Calculated properties

With r2SCAN meta-GGA, we obtain for a regular Si-N bond near the interface of Si3N4 on Si(001) (0.5 Å into the Si from interface 1, total charge 0, reaction: Si-N + H2 → Si-H + H-N) (remark: one path at one site in one model; not checked against measurements) a forward activation energy of 1.47 eV, an activation energy of the reverse reaction of 1.51 eV and an energy of reaction (final minus initial state) of -0.04 eV. Calculations on a threefold-coordinated As atom (two Ga neighbors, one Al neighbor, one dangling bond) near the Al2O3/As-terminated GaAs(001) interface (1.0 Å into the GaAs from interface 2, the lower As-terminated (001) face of GaAs against Al2O3, total charge +1, reaction: As-H + H on an anion → bare As + H2) with HISS (remark: one path at one site in one model; the bonds that change differ from those named; an end point may not be fully relaxed; more than one step, with one saddle converged; the path dips below its start; the reactants have a lower arrangement; not checked against measurements) yield a forward activation energy of 0.50 eV. With HISS, we obtain for three-coordinated Si defect (2 × Si, 1 × O neighbors) near the interface of Si(001) with a SiO2/HfO2 stack, SiO2 next to the Si (0.6 Å into the Si from interface 1, the upper (001) face of Si against SiO2, total charge 0, reaction: Si-H + H2O → Si-OH + H2) (remark: one path at one site in one model; the molecule starts bonded to another atom; not checked against measurements) a forward activation energy of 3.61 eV. With r2SCAN meta-GGA, we obtain for a near-interface Si dangling bond with two O and one Si back-bonds at SiO2 on Si(001) (model 2) (0.9 Å into the amorphous SiO2 from interface 1, total charge 0, reaction: Si• + H2 → Si-H + H) (remark: one path at one site in one model; the same calculation in HSE06 missed its lab check) a forward activation energy of 0.88 eV. Calculations on a Si dangling bond (backed by two Ge and one Si) near the interface of HfO2/SiO2 on Si0.75Ge0.25(001) strained to Si (0.6 Å into the Si0.75Ge0.25 from interface 4, the lower (001) face of Si0.75Ge0.25 against SiO2, total charge 0, reaction: Si• + HF → Si-F + H) with HSE06 hybrid DFT (remark: one path at one site in one model; a route with other bond changes is lower; the released atom ends up bonded, not free; not checked against measurements) yield a forward activation energy of 1.71 eV and an activation energy of the reverse reaction of 1.69 eV. Calculations on a C dangling bond (backed by three Si) near the interface of Al2O3 on 4H-SiC(0001) (0.9 Å into the 4H-SiC from interface 2, the C face, (000-1), of 4H-SiC against Al2O3, total charge 0, reaction: C• + H2 → C-H + H) with HISS (remark: one path at one site in one model; the released atom ends up bonded, not free; the same calculation in HSE06 missed its lab check) yield a forward activation energy of 0.10 eV. Calculations on an O vacancy near the interface of SiO2 on polar 4H-SiC surfaces (0.9 Å into the amorphous SiO2 from interface 1, the Si face, (0001), of 4H-SiC against SiO2, total charge 0, reaction: Si-Si + H2O → Si-OH + H-Si) with r2SCAN+rVV10 (remark: one path at one site in one model; the bonds that change differ from those named; an end point may not be fully relaxed; more than one step, with one saddle converged; not checked against measurements) yield a forward activation energy of 1.96 eV and an activation energy of the reverse reaction of 2.16 eV. With RPBE, we obtain for near-interface O vacancy in Al2O3/GaN(0001) (2.7 Å into the amorphous Al2O3 from interface 1, the Ga face, (0001), of GaN against Al2O3, total charge 0, reaction: the O vacancy + H2 → 2 H on its cations) (remark: one path at one site in one model; the reactants have a lower arrangement; not checked against measurements) a forward activation energy of 0.07 eV and an energy of reaction (final minus initial state) of -1.78 eV. Calculations on an O vacancy near the interface of amorphous Al2O3 on amorphous InGa3Zn2O8 (0.4 Å into the amorphous Al2O3 from interface 2, total charge +1, reaction: H in the O vacancy → the vacancy + H on a nearby anion) with r2SCAN meta-GGA (remark: one path at one site in one model; not checked against measurements) yield a forward activation energy of 1.78 eV. With HISS, we obtain for a Si_3≡Si• centre near the interface of SiO2 on Si0.75Ge0.25(001) strained to Si (0.8 Å into the Si0.75Ge0.25 from interface 2, total charge 0, reaction: Si• + HCl → Si-Cl + H) (remark: one path at one site in one model; the released atom ends up bonded, not free; not checked against measurements) a forward activation energy of 0.56 eV, an activation energy of the reverse reaction of 1.41 eV and an energy of reaction (final minus initial state) of -0.85 eV. With HISS, we obtain for a vacant O site near the interface of (001)-oriented monoclinic HfO2 on amorphous SiO2 (0.2 Å into the monoclinic HfO2 from interface 1, total charge 0, reaction: the O vacancy + H2 → 2 H on its cations) (remark: one path at one site in one model; not checked against measurements) a forward activation energy of 0.85 eV, an activation energy of the reverse reaction of 1.94 eV and an energy of reaction (final minus initial state) of -1.09 eV. Calculations on an Al dangling bond (backed by three N) near the interface of Si3N4 on the polar faces of Al0.25Ga0.75N (0.7 Å into the Al0.25Ga0.75N from interface 1, the metal face, (0001), of Al0.25Ga0.75N against Si3N4, total charge 0, reaction: Al• + H2 → Al-H + H) with HISS (remark: one path at one site in one model; the H2 is bound to the site; the released atom ends up bonded, not free; not checked against measurements) yield a forward activation energy of 0.49 eV, an activation energy of the reverse reaction of 1.37 eV and an energy of reaction (final minus initial state) of -0.88 eV.